Computed values

- Cs₄BaI₆ [R3̄c]: r2SCAN meta-GGA magnetic moment 0.00 μB/atom